Calculated properties

rhombohedral SnAg₂Na₂ (space group R-3m) by r2SCAN meta-GGA → a* minus b* in the CIE L*a*b* colour space -4
cubic SnTi₃C (space group Pm-3m) by r2SCAN meta-GGA → ρ 6.02 g/cm³, E_compound − E_competing phases 63 meV/atom, cohesive energy 5.63 eV/atom, electronic DOS g(EF) 0.71 per eV per atom
triclinic NiY₆I₁₀ (space group P-1) by r2SCAN+rVV10 → calculated Kane energy at the minimum direct band gap 0.28 eV
orthorhombic LiN (space group Immm) by r2SCAN meta-GGA → ρ 1.90 g/cm³, E_compound − E_competing phases 124 meV/atom, cohesive energy 3.45 eV/atom, electronic DOS g(EF) 0.16 per eV per atom
orthorhombic InCsSBr₂ (space group Pnma) by an optimally tuned hybrid (PBE-based, with a spin-orbit correction) → calculated energy difference ΔEg between the smallest direct and fundamental band gaps using the optimally tuned (OT) hybrid 0.00 eV
K3Na3(NO2)Br5 (space group Cm) by r2SCAN meta-GGA → ρ 2.81 g/cm³, E_compound − E_competing phases 45 meV/atom, cohesive energy 3.23 eV/atom
B2 HgCa by GGA-PBEsol → calculated electronic band gap 0.00 eV [expt.: band gap 0 eV (B2 (CsCl type), a metal, no gap)]
TaNiPt2 (space group Pmmn), element: Ta by r2SCAN+rVV10 → principal EFG component Vzz at Ta 10.54 10²¹ V/m², Ta quadrupolar asymmetry parameter ηQ 0.10, ¹⁸¹Ta quadrupolar coupling constant CQ 808.04 MHz, highest nuclear quadrupole resonance (NQR) frequency of ¹⁸¹Ta 172.97 MHz
orthorhombic SbSeCl (space group Pnma) by r2SCAN meta-GGA → average electron effective mass 0.41 mₑ
orthorhombic Ti₃CaSb₄ (space group Fmmm) by GGA-PBEsol → E_form -0.69 eV/atom
trigonal BiSrNaF₆ (space group P3) by HSE06 hybrid DFT → average volume per atom 14.1 Å³/atom
monoclinic Mo₂Nb₂O₁₁ (space group C2) by r2SCAN+rVV10 → E_form -2.46 eV/atom